First-principles data

r²SCAN gives YNi₃Sn₂ (P6̄2m, hexagonal) a bare conduction-electron plasma energy Ep of 2.65 eV, a lowest principal unscreened plasma frequency of 1.92 eV, a lowest plasmon energy ħω_pl of 14.39 eV, a plasmonic FOM (−Re ε/Im ε) at 633 nm of 0.13, a total solar absorptance of an opaque surface of 43 % and a fraction of daylight transmitted by a 10-nm-thick film of 33 %.
r²SCAN predicts that LuRh₃C (Pm3̄m, cubic) has a spectral position of the reflectivity minimum of 740 nm and a R at the reflectance dip of 48 %.